Calculated properties

According to r2SCAN+rVV10, the reaction Si-H* + Si3H8 → Si-SiH(SiH3)2* + H2 on Si0.5Ge0.5(100)-2×1 surface with one hydrogen atom bonded to each end of every dimer (1.22 nm² supercell) (remark: one random arrangement of the alloy) has a length of the new Si-Si bond in the product of 2.35 Å.
According to transition-state theory on optB88-vdW//r2SCAN+rVV10, the reaction [C6H5N]H* + Cu(hfac)2 → [C6H5N]Cu(hfac)* + Hhfac (Cu(hfac)2 = bis(hexafluoroacetylacetonato)copper) at a full inhibitor layer of aniline (bound by aniline → C6H6N* + ½ H2; 5.4 per nm²) on clean copper (111) surface (1.48 nm² slab cell, gas phase at 10 Pa) (remark: not checked against measurements; a lower path may exist; from a constrained structure, not a true saddle; with estimated vibrations) has a log10 of the reaction probability per collision (250 °C) of -52.8.
At the transition-state theory on optB88-vdW//r2SCAN+rVV10 level, the reaction O-H* + Ru(EtCp)2 → O-Ru(EtCp)* + EtCpH (Ru(EtCp)2 = bis(ethylcyclopentadienyl)ruthenium) at a full inhibitor layer of bis(dimethylamino)dimethylsilane (bound by SiMe2(NMe2)2 + H* → SiC4H12N* + C2H7N; 2.0 per nm²), less one molecule per cell, on amorphous MoO3 with 4.1 OH per nm² (a model of molybdenum's native oxide) (1.46 nm² cell, gas at 10 Pa) (remark: not checked against measurements; from a constrained structure, not a true saddle; one patch of a glass that a learned potential made; the adsorbed precursor is ionized, so this holds only at about one per cell; with estimated vibrations) shows a log10 of the rate constant of the reaction from the adsorbed state in s⁻¹ (250 °C) of -4.3.
According to transition-state theory on optB88-vdW//r2SCAN+rVV10, methoxo(methyl)bis(methylcyclopentadienyl)hafnium adsorbed on α-cristobalite SiO2(101) with 4.9 single silanols per nm² (1.63 nm² cell, gas at 10 Pa) (remark: not checked against measurements) has a log10 of the equilibrium fractional coverage by the intact molecule, ignoring reactions (250 °C) of -3.8.
According to rev-vdW-DF2//r2SCAN+rVV10, the reaction HfCp(NMe2)3 → Hf(C5H5)(NMe2)2* + NMe2* (HfCp(NMe2)3 = (cyclopentadienyl)tris(dimethylamido)hafnium) on hydroxylated (0001) surface of wurtzite ZnO with 5.6 bridging OH groups per nm² (1.08 nm² supercell) (remark: r2SCAN+rVV10 missed its lab check on barriers; the polar slab has an unscreened field; the saddle may be that of another motion) has a transition-state energy (relative to the separated reactants) of -1.15 eV.
At the ωB97M-V//r2SCAN+rVV10 level, the reaction O-H* + Ru(tmm)(CO)3 → O-Ru(CO)3(tmm·H)* (Ru(tmm)(CO)3 = tricarbonyl(trimethylenemethane)ruthenium) on hydroxylated rutile SnO2 (110) slab with 4.7 terminal OH/nm² and 4.7 bridging OH/nm² (1.29 nm² supercell) (remark: not checked against measurements; other bonds change too; sensitive to the slab's thickness) shows a reaction energy (from the separated reactants to the adsorbed products) of -0.46 eV.
At the optB88-vdW//r2SCAN+rVV10 level, the reaction Ru(cymene)(chd·H)* + H2 → RuH(cymene)(chd·H)* + H* (with that H on an atom that held the fragment) on amorphous Si3N4 with 4.3 NH2 and 4.3 NH per nm², carrying the product of N-H* + Ru(cymene)(chd) → N-Ru(cymene)(chd·H)* (1.16 nm² cell) (remark: not checked against measurements; a lower path may exist; its edge-sharing tetrahedra may be unusually reactive; one patch of a glass that a learned potential made; the reference surface relaxed to a lower form; the slab has a lower form; the surface rearranged as it relaxed) shows an activation barrier (from the adsorbed state) of 1.18 eV and a transition-state energy (relative to the separated reactants) of 1.04 eV.
According to r2SCAN+rVV10, the reaction MoCl5 → MoCl4* + Cl* at a full inhibitor layer of phenol (bound by phenol → C6H5O* + ½ H2; 2.7 per nm²), less one molecule per cell, on clean tungsten (110) surface (1.48 nm² supercell) (remark: not checked against measurements) has a transition-state energy (relative to the separated reactants) of -4.46 eV, an activation barrier (from the adsorbed state) of 0.13 eV, a shift of the transition-state energy by the inhibitor (inhibited less uninhibited surface, each at its best site) of 2.30 eV and a reaction energy (from the separated reactants to the adsorbed products) of -5.34 eV.
At the r2SCAN+rVV10 level, the reaction MoCl5 → MoCl4* + Cl* on Mo(110) surface covered by half a monolayer of oxygen on triply coordinated sites in a (2×1) pattern (1.12 nm² supercell) (remark: not checked against measurements) shows a reaction energy (from the separated reactants to the adsorbed products) of -4.37 eV.
According to HSE06-D3(BJ)//r2SCAN+rVV10, the reaction Si-H* + Ru(PhEt)(Et-chd) → Si-Ru(Et-chd)(PhEt·H)* (Ru(PhEt)(Et-chd) = (1-ethyl-1,4-cyclohexadiene)(ethylbenzene)ruthenium) on 4H-SiC(0001) slab with every top-layer silicon atom terminated by one hydrogen atom (0.98 nm² supercell) (remark: not checked against measurements; on the hexagonally stacked one of this polytype's two terraces) has a reaction energy (from the separated reactants to the adsorbed products) of 1.46 eV.
At the optB88-vdW//r2SCAN+rVV10 level, the reaction O-H* + Mo(NMe2)4 → O-Mo(NMe2)3* + HNMe2 (Mo(NMe2)4 = tetrakis(dimethylamido)molybdenum) on non-crystalline HfO2 with 6.7 surface OH groups per square nanometer (1.19 nm² supercell) (remark: not checked against measurements; one patch of a glass that a learned potential made) shows a reaction energy (from the separated reactants to the separated products) of -1.08 eV.
According to transition-state theory on rev-vdW-DF2//r2SCAN+rVV10, tetrakis(dimethylamido)hafnium adsorbed on a full inhibitor layer of butanethiol (bound by BuSH → C4H9S* + H*; 4.4 per nm²) on unpassivated (010)-oriented NiSi (Pnma axes, with b the smallest lattice constant) (1.13 nm² slab cell, gas phase at 10 Pa) (remark: not checked against measurements; crowded by its periodic images; the slab has a lower form; with estimated vibrations) has a log10 of the equilibrium fractional coverage by the intact molecule, ignoring reactions (250 °C) of -9.5.
At the transition-state theory on ωB97M-V//r2SCAN+rVV10 level, the reaction Hf(OiPr)4 → HfC12H28O4(H)* (in which the surface's Si-H bond parts, with what it took from the surface in brackets; Hf(OiPr)4 = tetraisopropoxohafnium) on dimerized Si(100)-(2×1) surface saturated with one H atom per dimer atom (2.36 nm² slab cell, gas phase at 10 Pa) (remark: r2SCAN+rVV10 missed its lab check on sticking probabilities; other bonds change too; the product can fall back, so it assumes a further step that takes 1 s; with estimated vibrations) shows a log10 of the net rate per site in s⁻¹, ignoring competing reactions (150 °C) of -8.5, a log10 of the net rate per site in s⁻¹, ignoring competing reactions (250 °C) of -10.1, a log10 of the net rate per site in s⁻¹, ignoring competing reactions (350 °C) of -11.2 and a log10 of the net rate per site in s⁻¹, ignoring competing reactions (450 °C) of -11.9.
At the transition-state theory on rev-vdW-DF2//r2SCAN+rVV10 level, H2 adsorbed on Cu2O(100) with 5.6 bridging OH per nm² (a model of copper's native oxide), carrying the product of O-H* + RuCpEt(CO)2 → O-RuEt(CO)2* + CpH (1.43 nm² supercell) (remark: not checked against measurements; the precursor's own reaction is doubtful) shows a log10 of the rate constant of molecular desorption in s⁻¹ (250 °C) of 13.0, a log10 of the rate constant of molecular desorption in s⁻¹ (350 °C) of 13.0 and a log10 of the rate constant of molecular desorption in s⁻¹ (450 °C) of 12.9.
According to transition-state theory on r2SCAN+rVV10 (no better than guessing on published processes), the initial uptake of (benzene)(1,3-cyclohexadiene)ruthenium with no inhibitor on bare Ru(0001) vs. hydroxylated m-ZrO2(-111), σ(μ-OH) = 4.5 nm⁻² (P_prec = 10 Pa) (remark: this method missed its lab check on sticking probabilities; first steps on ideal surfaces, not a film's selectivity; the limits are for a further step that takes 1 s or no time; this approach missed its lab check on selectivity; uptake on Ru(0001) may be too high; uptake on ZrO2 may be too low) has a lower limit of log10 of the uptake rate on Ru(0001) over that on ZrO2 (150 °C) of 9.4, a lower limit of log10 of the uptake rate on Ru(0001) over that on ZrO2 (250 °C) of 8.8, a lower limit of log10 of the uptake rate on Ru(0001) over that on ZrO2 (350 °C) of 8.3, a upper limit of log10 of the uptake rate on Ru(0001) over that on ZrO2 (150 °C) of 19.3, a upper limit of log10 of the uptake rate on Ru(0001) over that on ZrO2 (250 °C) of 16.8 and a upper limit of log10 of the uptake rate on Ru(0001) over that on ZrO2 (350 °C) of 14.9.
According to transition-state theory on r2SCAN+rVV10, the reaction RuCpEt(CO)2 → Ru(C5H5)Et(CO)* + CO* (RuCpEt(CO)2 = dicarbonyl(cyclopentadienyl)(ethyl)ruthenium) at a full inhibitor layer of acetic acid (bound by AcOH → C2H3O2* + ½ H2; 5.6 per nm²) on bare TiN(100) (1.78 nm² cell, gas at 10 Pa) (remark: not checked against measurements; a product has no bond to the surface, and might desorb; an unconfirmed saddle; its electronic state is in doubt; the product can fall back, so it assumes a further step that takes 1 s; with estimated vibrations) has a log10 of the net rate per site in s⁻¹, ignoring competing reactions (150 °C) of -37.3, a log10 of the net rate per site in s⁻¹, ignoring competing reactions (250 °C) of -33.3 and a log10 of the net rate per site in s⁻¹, ignoring competing reactions (350 °C) of -30.6.
According to r2SCAN+rVV10, the reaction O-H* + MoO2Cl2 → O-MoOCl2(OH)* on OH/H2O-terminated GaN(0001), with OH on 3/4 and H2O on 1/4 of the topmost Ga atoms (1.05 nm² supercell) (remark: other bonds change too; the polar slab has an unscreened field; the slab has a lower form) has a length of the new H-O bond in the product of 0.98 Å and a length of the new Mo-O bond in the product of 2.33 Å.
At the r2SCAN+rVV10 level, HfCl4 adsorbed on a full inhibitor layer of butylphosphonic acid (bound by BuPO3H2 → PC4H10O3* + ½ H2; 4.8 per nm²), less one molecule per cell, on clean platinum (111) surface (1.67 nm² supercell) (remark: the reference layer relaxed to a lower form) shows a shortest distance from the molecule's Cl to an inhibitor's H of 2.14 Å, a shortest distance from the molecule's Hf to an inhibitor's O of 2.00 Å, a height of the precursor's Hf above the undisturbed layer's top heavy atom of -1.3 Å and a net Bader charge of the adsorbed molecule of -0.17 e.
According to transition-state theory on rev-vdW-DF2//r2SCAN+rVV10, the reaction O-H* + Ta(NMe2)5 → O-Ta(NMe2)4* + HNMe2 (Ta(NMe2)5 = pentakis(dimethylamido)tantalum) on native-oxide model for ruthenium consisting of a disordered RuO2 layer on Ru(0001) with 3.8 OH per square nanometre (1.57 nm² slab cell, gas phase at 10 Pa) (remark: this method missed its lab check on sticking probabilities; a structure isn't fully relaxed; its electronic state is in doubt; one patch of a glass that a learned potential made) has a log10 of the net rate per site in s⁻¹, ignoring competing reactions (150 °C) of 4.1, a log10 of the net rate per site in s⁻¹, ignoring competing reactions (250 °C) of 4.1, a log10 of the net rate per site in s⁻¹, ignoring competing reactions (350 °C) of 4.0 and a log10 of the net rate per site in s⁻¹, ignoring competing reactions (450 °C) of 4.0.
According to transition-state theory on rev-vdW-DF2//r2SCAN+rVV10, the reaction MoO2(acac)* + H2 → MoHO2* + Hacac on MoO2(acac)2-exposed amorphous TiO2 (4.1 OH·nm⁻²) carrying O-MoO2(acac)* from reaction with O-H*, with Hacac released (1.46 nm² slab cell, gas phase at 10 Pa) (remark: not checked against measurements; a higher saddle may lie on the way; one patch of a glass that a learned potential made; the precursor's own reaction is doubtful) has a Arrhenius activation energy of the reaction from the adsorbed state (250 °C) of 1.51 eV, a log10 of the rate constant of the reaction from the adsorbed state in s⁻¹ (250 °C) of -2.8, a log10 of the reverse rate constant in s⁻¹ (250 °C) of 7.4 and a log10 of the reaction probability per collision (250 °C) of -16.5.
At the transition-state theory on r2SCAN+rVV10 (no better than guessing on published processes) level, the initial uptake of dicarbonyl(cyclopentadienyl)cobalt with no inhibitor on bare Cu(111) vs. methylated a-SiO2 as a SiOCH model (2.8 nm⁻² Si-CH3, 1.4 nm⁻² OH) (P_prec = 10 Pa) (remark: this method missed its lab check on sticking probabilities; first steps on ideal surfaces, not a film's selectivity; one patch of a glass that a learned potential made; the limits are for a further step that takes 1 s or no time; the slab may have a lower form; this approach missed its lab check on selectivity; uptake on Cu(111) may be too high) shows a lower limit of log10 of the uptake rate on Cu(111) over that on SiOCH (350 °C) of 11.0 and a upper limit of log10 of the uptake rate on Cu(111) over that on SiOCH (350 °C) of 13.9.
According to transition-state theory on rev-vdW-DF2//r2SCAN+rVV10, the reaction C5H7O2* + H2 → Hacac + H* at a full inhibitor layer of acetylacetone (enol) (bound by Hacac → C5H7O2* + H*; 2.6 per nm²) on pristine C54-TiSi2(001) (1.57 nm² slab cell, gas phase at 10 Pa) (remark: r2SCAN+rVV10 missed its lab check on layers' densities and losses; from a constrained structure, not a true saddle; the slab has a lower form; with estimated vibrations) has a log10 of the net rate per site in s⁻¹, ignoring competing reactions (150 °C) of -20.9, a log10 of the net rate per site in s⁻¹, ignoring competing reactions (250 °C) of -15.4, a log10 of the net rate per site in s⁻¹, ignoring competing reactions (350 °C) of -11.8 and a log10 of the net rate per site in s⁻¹, ignoring competing reactions (450 °C) of -9.2.
According to transition-state theory on r2SCAN+rVV10, the reaction O-H* + MoCl5 → O-MoCl4* + HCl at a full inhibitor layer of benzoic acid (bound by PhCOOH + OH* → C7H5O2* + H2O; 4.5 per nm²) on non-crystalline Al2O3 with 7.2 surface OH groups per square nanometer (1.11 nm² slab cell, gas phase at 10 Pa) (remark: not checked against measurements; from a constrained structure, not a true saddle; one patch of a glass that a learned potential made; the slab has a lower form; with estimated vibrations) has a log10 of the prefactor of the reaction from the adsorbed state in s⁻¹ (400 °C) of 10.3 and a log10 of the rate constant of the reaction from the adsorbed state in s⁻¹ (400 °C) of -23.8.
At the transition-state theory on optB88-vdW//r2SCAN+rVV10 level, tetrakis(dimethylamido)hafnium adsorbed on a full inhibitor layer of aniline (bound by aniline + OH* → C6H6N* + H2O; 3.3 per nm²), less one molecule per cell, on OH-terminated hexagonal La2O3(0001) at a coverage of 10.0 OH nm⁻² (1.20 nm² supercell) (remark: not checked against measurements; the slab has a lower form; the surface has many forms, and lower ones may exist; with estimated vibrations) shows a Arrhenius activation energy of molecular desorption (250 °C) of 1.04 eV, a log10 of the rate constant of molecular desorption in s⁻¹ (150 °C) of 6.7, a log10 of the rate constant of molecular desorption in s⁻¹ (250 °C) of 9.1 and a log10 of the rate constant of molecular desorption in s⁻¹ (350 °C) of 10.7.
According to rev-vdW-DF2//r2SCAN+rVV10, the reaction Mn(EtCp)2 → C14H17Mn* + H* (by C-H scission; Mn(EtCp)2 = bis(ethylcyclopentadienyl)manganese) on clean ruthenium (0001) surface (1.01 nm² supercell) (remark: r2SCAN+rVV10 missed its lab check on barriers; crowded by its periodic images; the adsorbed molecule has a nearly broken bond) has an activation barrier (from the adsorbed state) of 0.27 eV.
At the HSE06-D3(BJ)//r2SCAN+rVV10 level, the reaction MoF6 → MoF5* + F* (with one of the surface's O pulled off it and onto the Mo) on amorphous InGaZnO4 with 6.9 OH per nm² (1.16 nm² cell) (remark: r2SCAN+rVV10 missed its lab check on barriers; an approximate top, which may be no true saddle; one patch of a glass that a learned potential made; other bonds change too; the saddle covers only part of the step; the saddle may be that of another motion; the slab has a lower form) shows a transition-state energy (relative to the separated reactants) of -2.31 eV.
According to rev-vdW-DF2//r2SCAN+rVV10, the reaction Ru(C5H5)* + H2 → RuH(C5H5)* + H* (with that H on an atom that held the fragment) on amorphous Ta2O5, 4.7 OH per nm², after the RuCp2 reaction O-H* + RuCp2 → O-Ru(C5H5)* + CpH (1.27 nm² supercell) (remark: not checked against measurements; one patch of a glass that a learned potential made; the slab has a lower form) has a transition-state energy (relative to the separated reactants) of 0.79 eV and a reaction energy (from the separated reactants to the adsorbed products) of 0.00 eV.
According to transition-state theory on r2SCAN+rVV10, MoOCl4 adsorbed on bare NiAl(110) (0.92 nm² cell, gas at 10 Pa) (remark: not checked against measurements) has a log10 of the equilibrium fractional coverage by the intact molecule, ignoring reactions (250 °C) of 0.0.
According to rev-vdW-DF2//r2SCAN+rVV10, the reaction Ge-H* + SiCl4 → Ge-SiCl3* + HCl on dimerized Ge(100)-(2×1) surface saturated with one H atom per dimer atom (1.28 nm² supercell) (remark: r2SCAN+rVV10 missed its lab check on barriers) has an activation barrier (from the adsorbed state) of 1.59 eV and a transition-state energy (relative to the separated reactants) of 1.30 eV.
At the transition-state theory on r2SCAN+rVV10 level, the reaction MoOCl4 → MoOCl3* + Cl* on bare cubic-phase TaN(100) with a distortion (1.54 nm² slab cell, gas phase at 10 Pa) (remark: this method missed its lab check on sticking probabilities; a bond of the adsorbed molecule is much longer than in the gas; a structure isn't fully relaxed; other bonds change too; the ideal slab's distortion is peculiar to this cell) shows a log10 of the net rate per site in s⁻¹, ignoring competing reactions (150 °C) of 4.2, a log10 of the net rate per site in s⁻¹, ignoring competing reactions (250 °C) of 4.1, a log10 of the net rate per site in s⁻¹, ignoring competing reactions (350 °C) of 4.0 and a log10 of the net rate per site in s⁻¹, ignoring competing reactions (450 °C) of 3.7.
At the rev-vdW-DF2//r2SCAN+rVV10 level, the reaction Ru(acac)(CO)2* + H2 → RuH(CO)2* + Hacac on hydroxylated monoclinic ZrO2(-111), with 4.5 bridging OH per nm², carrying the product of Ru(acac)2(CO)2 → Ru(acac)(CO)2* + acac* (1.33 nm² supercell) (remark: not checked against measurements; a higher saddle may lie on the way; the precursor's own reaction is doubtful) shows an activation barrier (from the adsorbed state) of 1.35 eV and a transition-state energy (relative to the separated reactants) of 1.26 eV.
According to rev-vdW-DF2//r2SCAN+rVV10, HfCl4 adsorbed on a full inhibitor layer of aniline (bound by aniline → C6H6N* + ½ H2; 2.4 per nm²), less one molecule per cell, on clean tantalum (110) surface (1.23 nm² supercell) (remark: not checked against measurements) has a molecular adsorption energy (negative if bound) of -2.94 eV.